{"compound": "low-density amorphous InGaZnO₄ (5.24 g/cm³)", "system": "O atom (bonded to 1 In and 3 Zn; 3.10 Å from the defect) at an O vacancy holding one H (charge -1; as H on metal; the missing O was bonded to 1 Ga and 2 Zn; nearest metals Zn at 1.6 Å, Ga at 1.7 Å, Zn at 2.1 Å, Zn at 2.8 Å and Zn at 3.7 Å)", "method": "DFT (r2SCAN)", "remark": "such values missed their lab check; a learned potential made the glass; it may ionize in a larger cell; metals trap two of the electrons, and in HSE06 such forms are almost never as stable as charge +1", "¹⁷O QCC (C_Q) [MHz]": 1.75, "η (EFG)": 0.49}